DFT results

Task: estimate the DD-PBE0 on HSE06 geometries result for a nitrogen-on-boron antisite paired with an oxygen-for-nitrogen substitution in hexagonal BN (at the measured lattice, charge 0, spin 1/2, about Cs symmetry, nucleus: B with 3 N at 1.44 to 1.45 Å, 3.25 Å from the atom with the most spin).
Answer: isotropic component of the boron-11 hyperfine interaction -0.06 MHz, b(¹¹B) (A∥ = a + 2b) 0.61 MHz, ¹¹B nuclear quadrupole coupling eQV_zz/h 3.74 MHz and Voronoi spin population of the atom 0.001 electrons

Q: What does HISS give for a Si dangling bond with C, C, N back bonds plus an extra F, near the interface of nitrided SiO2 and 4H-SiC(11-20) (0.7 Å into the 4H-SiC from interface 1) (remark: one site in one model; shallow levels aren't counted; a lower structure may be missing)?
A: The thermodynamically stable charge state over the entire 4H-SiC band gap is 0.00 e.

Q: What does r2SCAN+rVV10 give for the reaction Zr* + F* + Sn(acac)2(g) → Zr(acac)* + SnF(acac)(g) at a top Zr atom (originally bonded to 6 F; already out on the surface, 6.4 Å from its lattice site) on F-covered monoclinic ZrO2(-111), 18.0 F atoms/nm² (in a rebuilt form of the surface, 1.33 nm² cell) (remark: not checked against measurements; includes a rearrangement of the surface; the surface has many rebuilt forms, and lower ones may exist; the surface is metastable, as it has a lower form)?
A: The ΔE_uptake of the ligand is -1.12 eV.

Q: What does RPBE on r2SCAN geometries give for a rhenium-for-titanium substitution in cubic TiC [Fm-3m] (rich limits set by the pure elements or spontaneous vacancies, ignoring other compounds) (remark: not checked against measurements)?
A: The defect formation energy of dissolved Re, Ti-rich chemical potentials, bulk Re reference is 0.51 eV and the defect formation energy of dissolved Re, C-rich chemical potentials, bulk Re reference is 0.01 eV.

Task: estimate the r2SCAN result for cleavage fracture on (100) planes in orthorhombic Cu3Sn [Pmmn] (D0a structure, axes b < c < a, cut between atomic planes 1.35 Å apart, with Cu and Sn outermost on one side and Cu on the other).
Answer: unrelaxed E_sep (opening δ = 0.15 Å) 0.082 J/m2, unrelaxed E_sep (opening δ = 0.3 Å) 0.251 J/m2, unrelaxed E_sep (opening δ = 0.45 Å) 0.462 J/m2, unrelaxed E_sep (opening δ = 0.6 Å) 0.690 J/m2, unrelaxed E_sep (opening δ = 0.8 Å) 0.995 J/m2 and unrelaxed E_sep (opening δ = 1.05 Å) 1.346 J/m2

Task: estimate the transition-state theory with Eckart tunneling on r2SCAN-D4//ωB97X-D3(BJ) result for the gas-phase ligand exchange Cu(P(CH3)3)(acac) + SiH3N(CH3)2 → Cu(N(CH3)2)(P(CH3)3) + SiH3OC(CH3)(CHC(CH3)(O)) (acac: acetylacetonate) (remark: not checked against measurements; in ωB97M-V at 300 °C it's limited by the products' separation, so only an upper bound).
Answer: log10(k_∞/cm³ molecule⁻¹ s⁻¹) at 100 °C -26.4, log10(k_∞/cm³ molecule⁻¹ s⁻¹) at 200 °C -22.7, log10(k_∞/cm³ molecule⁻¹ s⁻¹) at 300 °C -20.4 and log10(k_∞/cm³ molecule⁻¹ s⁻¹) at 400 °C -19.2

Q: What does LAK on r2SCAN geometries give for an In atom (bonded to 5 O; to 4 O without the defect; 2.84 Å from the defect) at interstitial H (charge -1; as a hydroxyl; nearest metals In at 2.6 Å, In at 2.7 Å, In at 2.8 Å, In at 2.8 Å and In at 2.9 Å) in non-crystalline In2O3 (remark: such values missed their lab check, which had only other elements; a learned potential made the glass; metals trap two of the electrons, and in HSE06 such forms are almost never as stable as charge +1; includes a lasting rearrangement of the glass)?
A: The nuclear quadrupole interaction constant C_Q(¹¹⁵In) is -169 MHz.

Q: What does RPBE//rev-vdW-DF2 give for CHCHO* → C2H2* + O* on Ir(100) (remark: not checked against measurements)?
A: The reaction energy at infinite separation of the adsorbed species is -0.44 eV.

Task: estimate the r2SCAN+rVV10 result for Ru substituting for Si at the coincidence interface of C54 TiSi2(001) with two sheets of graphene (one solute atom per 0.59 nm², matched at 1:4 surface cells, rotated by 0.1°, graphene strained by -2.8% and -3.4%, with a the shortest axis and c the longest) (remark: not checked against measurements; an idealized interface, with no sites tried inside the graphene; may depend strongly on the coverage; the fracture surfaces are metastable).
Answer: substitutional-solute segregation energy to the TiSi2 fracture surface from bulk TiSi2 (negative for favorable segregation) -2.73 eV

Task: estimate the r2SCAN+rVV10 result for a substrate-free alpha-Al2O3 film (R-3c corundum) with (0001) orientation and 7 layers of cations (indexed on a 4.8 × 4.8 × 13.0 Å cell, 2×2 cell, bare, doped with 1 In for Al per 78 Å² cell, dopants in the second cation layer) (remark: not checked against measurements).
Answer: dopant-induced mean bond-vector change of cation layer 7 (layers counted from the face near the dopants) 0.00 Å

Task: estimate the r2SCAN molecular dynamics result for one impact of a neutral 5 eV Cl atom on bare W(110) (incident along the normal, on a line that passes 0.87 Å from W at the top and 0.84 Å from W 2.1 Å below the top, slab at 0 K, depths below the host's highest atom, negative above it) (remark: the total energy wasn't well conserved; one trajectory, not a mean).
Answer: kinetic energy of the target slab 57.5 fs into the simulation 2.16 eV, kinetic energy of the target slab 68.4 fs into the simulation 1.54 eV, kinetic energy of the target slab 193.3 fs into the simulation 2.11 eV, kinetic energy of the target slab 318.4 fs into the simulation 1.63 eV, kinetic energy of the target slab 466.5 fs into the simulation 1.38 eV and kinetic energy of the target slab 699.8 fs into the simulation 1.35 eV

Q: What does optB88-vdW//rev-vdW-DF2 give for CHCHCHCHCHO* → CHCHCHCHCO* + H* on Pt(111) (remark: the same calculation in rev-vdW-DF2 missed its lab check)?
A: The E_a from the adsorbed reactant is 0.57 eV.

Q: What does HSE06 give for an interstitial nickel atom in α-Al2O3 [R-3c] (charge -1, spin 1/2, about C1 symmetry, nucleus: O with 3 Al at 1.82 to 1.90 Å and 1 Ni at 1.97 Å, 1.97 Å from the atom with the most spin) (remark: this charge is never the stable one)?
A: The p-projected spin magnetization within the atom's PAW sphere is 0.096 electrons.

Task: estimate the HSE06 result for O_i near the Al2O3/Al0.25Ga0.75N(0001) interface (0.5 Å into the Al0.25Ga0.75N from interface 1, the Ga face, (0001), of Al0.25Ga0.75N against Al2O3, bonded to 1 Al + 3 Ga at charge +2, bonded to 1 Al + 2 Ga at charge -2) (remark: one site in one model; includes a wider rearrangement of the stack; the defect moves or rebonds away from this site; this method missed its lab check).
Answer: Hubbard U of the defect level, U_eff, with q = +1 as the middle charge state 0.41 eV

Task: estimate the LAK on r2SCAN geometries result for wurtzite CdS (P63mc) with In on 1.39% of the Cd sites (2.8×10²⁰ cm⁻³) (periodic array of neutral dopants, at the undoped r2SCAN+rVV10 lattice, no spin-orbit coupling) (remark: not checked against measurements).
Answer: M_rms·V_cell for dopant scattering of electrons (q = 0.31 Å⁻¹, states 0.46 eV from E_c) 240 eV Å³

Task: estimate the r2SCAN result for P63mc ZnO containing 2.6×10²¹ cm⁻³ of Bi_Zn substitutional defects (6.25% of Zn sites) (periodic array of neutral dopants, at the undoped r2SCAN lattice) (remark: not checked against measurements).
Answer: average relative change in lattice parameter for an unconstrained cell 1.433 %, strain along the c axis if the cell were allowed to relax 1.984 %, in-plane lattice strain (⊥ c) on relaxing the cell 1.157 %, dopant lattice expansion coefficient β = (Δa/a)/N 5.42 Å³ and theoretical strain-only band gap change ΔE_g on doping -0.074 eV

Q: What does r2SCAN give for polar orthorhombic (Pca21) Hf0.5Zr0.5O2 with Sr on 3.12% of the cation sites and W on 3.12% of the cation sites (stress-free, one quasi-random Hf15Zr15SrWO64 cell) (remark: not checked against measurements)?
A: The polycrystalline bulk modulus in the Hill approximation is 186 GPa and the Hill shear modulus, G_H is 102 GPa.

Task: estimate the DD-RSH-CAM result for a bismuth-for-arsenic substitution in cubic Al4Sb3As [P-43m] (an ordered alloy).
Answer: sole stable charge state 0.00 e

Q: What does r2SCAN give for a free-standing 0.64 nm thick (100) film of W2N [I41/amd] (3 atomic layers, 300 K, current along [001]) (remark: not checked against measurements)?
A: The width-normalised Sharvin conductance G_Sh/W is 4.40 G₀/nm, the ballistic conductance normalised to cross-sectional area is 0.529 ×10¹⁵ S/m², the ballistic conductance per unit area normalised by its bulk value is 0.733 and the conductivity normalised by its bulk value at the same constant τ is 0.463.

Q: What does DD-PBE0 on HSE06 geometries give for a rhodium-for-gallium substitution in monoclinic InGaZnO4 [P2/m] (Ga and Zn ordered in rows, charge 0, spin 1, about Cs symmetry, nucleus: O with 1 Rh at 2.01 Å and 3 In at 2.21 to 2.24 Å, 2.01 Å from the atom with the most spin)?
A: The ¹⁷O A_iso is -0.90 MHz, the anisotropic part b of the ¹⁷O hyperfine interaction (A∥ = a_iso + 2b) is 1.72 MHz, the ¹⁷O C_Q is -3.43 MHz and the Voronoi spin population of the atom is 0.007 electrons.

Q: What does harmonic transition-state theory on r2SCAN+rVV10//rev-vdW-DF2 give for the reaction Al(C2H5)3* → Al(C2H5)2* + C2H5* on Al/Ni-terminated NiAl(110) precovered with 2.4 dmap per nm² (1.64 nm² cell, dmap: 1-dimethylamino-2-propoxide) (remark: the same calculation in rev-vdW-DF2 missed its lab check on clean surfaces' barriers; the layer has a lower arrangement that the search missed; the saddle has no imaginary mode on a rigid slab; any barrier to entering the layer is left out; may be too fast, as any rise to the separated fragments isn't counted)?
A: The log10 of the probability of reaction per impinging gas molecule at 300 °C, provided the layer does not block it is -9.4.

Task: estimate the HSE06 on r2SCAN geometries result for Sn-doped MgZnO2 (Pmc2₁), 6.25% Sn_Mg, 1.3×10²¹ cm⁻³ (ordered alloy, periodic array of neutral dopants, at the undoped r2SCAN lattice, no spin-orbit coupling) (remark: not checked against measurements).
Answer: ΔE_V on doping (host-core aligned) -0.019 eV, fraction of spectral weight preserved at the valence band edge 90 % and projection of the VBM state onto Sn 0.1 %

Q: What does PW6B95-D3(BJ)//ωB97X-D3(BJ) give for the metathesis reaction HfI4 + TiCl4 → HfClI3 + TiCl3I in the gas phase (remark: not checked against measurements; a lower saddle may exist)?
A: The TS enthalpy at 298 K relative to separated reactants (singlet pathway, step 1 of 2) is -20.7 kJ/mol.

Q: What does r2SCAN + transition-state theory give for H interstitial in amorphous In-Ga-Mg-O (In:Ga:Mg = 1:1:1) (154-atom sample no. 4) (remark: a learned potential made the glass; the activation energy is too high, to judge by measurements on In-Ga-Zn oxides)?
A: The log₁₀(D / cm² s⁻¹) at 100 °C for E_F = E_CBM, including trapping at q = -1 is -19.6, the log₁₀(D / cm² s⁻¹) at 200 °C for E_F = E_CBM, including trapping at q = -1 is -15.6, the log₁₀(D / cm² s⁻¹) at 300 °C for E_F = E_CBM, including trapping at q = -1 is -13.0 and the log₁₀(D / cm² s⁻¹) at 400 °C for E_F = E_CBM, including trapping at q = -1 is -11.1.

Q: What does r2SCAN+rVV10 give for a 6-atom Pd cluster on hydroxylated monoclinic HfO2(-111), with 2.3 terminal OH and 2.3 bridging OH per nm² (lowest form found, unreacted with the surface) (remark: this method missed its lab check)?
A: The cluster binding energy per atom vs. separated adatoms on the surface (positive = bound) is 0.26 eV, the energy cost of splitting off one atom as an isolated adatom is 0.74 eV, the average energy per atom needed to remove all atoms of the cluster from the surface to vacuum as free atoms is 2.98 eV, the energy to split into supported clusters of 4 and 2 atoms is 1.40 eV and the energy to split into supported clusters of 3 and 3 atoms is 2.43 eV.

Task: estimate the rev-vdW-DF2 result for the reaction Ru(dmpd)2* → Ru(CH3C(CH2)CC(CH2)CH3)(dmpd)* + H* on Ru(10-11) (dmpd: 2,4-dimethylpentadienyl) (remark: this method puts whole depositions too far uphill; close to its periodic image, so may depend on the cell's size).
Answer: reaction energy at infinite separation of the adsorbed species -3.65 eV

Q: What does r2SCAN give for Au substituting for Os at the I2 intrinsic stacking fault on (0001) in hexagonal Os [P6_3/mmc] (remark: not checked against measurements; the reference site may not be converged)?
A: The segregation energy at the site closest to the fault plane (negative = bound) is -0.811 eV.

Q: What does rev-vdW-DF2 give for the reaction Al(CH3CH(CH2)CH3)(Me-amd)* → Al(Me-amd)* + CH3CH(CH2)CH3* on Al/Ru-terminated RuAl(110) (Me-amd: N,N'-dimethylacetamidinate) (remark: this method missed its lab check)?
A: The E_a from the adsorbed reactant is 0.36 eV.

Q: What does PBEsol on r2SCAN+rVV10 geometries give for a freestanding (101)-oriented tetragonal ZrO2 (P42/nmc) thin film with a thickness of 6 cation layers (indexed on a 3.6 × 3.6 × 5.2 Å cell, bare, doped with 2 Sc for Zr and 1 O vacancy per 45 Å² cell, dopants in the second cation layer) (remark: not checked against measurements; the doped film is only metastable)?
A: The Sc substitution energy, bixbyite-structure Sc2O3 consumed and monoclinic ZrO2 produced is 0.001 eV per Sc and the vacuum-level offset of the doped film minus that of the undoped film (dopant-side face relative to the opposite face) is -0.85 eV.

Task: estimate the r2SCAN result for an O atom (bonded to 1 In and 2 Zn; 1.55 Å from the defect) at interstitial H (charge -1; as a hydroxyl; nearest metals Zn at 2.4 Å, Zn at 2.6 Å, Zn at 2.7 Å, Zn at 2.9 Å and Zn at 3.0 Å) in amorphous In-Zn oxide (In:Zn = 1:5) (remark: such values missed their lab check; a learned potential made the glass; it may ionize in a larger cell; metals trap two of the electrons, and in HSE06 such forms are almost never as stable as charge +1).
Answer: ¹⁷O NMR quadrupolar coupling parameter C_Q 2.95 MHz and quadrupolar asymmetry parameter η_Q 0.66

Task: estimate the HSE06 result for a chromium-for-titanium substitution in rutile TiO2 [P4_2/mnm] (charge -1, spin 3/2, about D2h symmetry, nucleus: Ti with 6 O at 1.89 to 2.00 Å, 2.91 Å from the atom with the most spin, mean of 2 alike) (remark: not checked against measurements).
Answer: ⁴⁷Ti quadrupolar coupling constant -18.4 MHz and electric field gradient asymmetry parameter 0.88

Q: What does HSE06 on r2SCAN+rVV10 geometries give for the monoclinic P21/c phase of ZrO2 with 3.12% uncompensated vacancies on the O sublattice (clamped to the polar phase's (111) plane at 0% biaxial strain, in its own lowest orientation, Zr32O62 cell) (remark: not checked against measurements; the monoclinic phase is strongly distorted)?
A: The ΔE vs. polar Pca21 film is 23.5 meV per formula unit.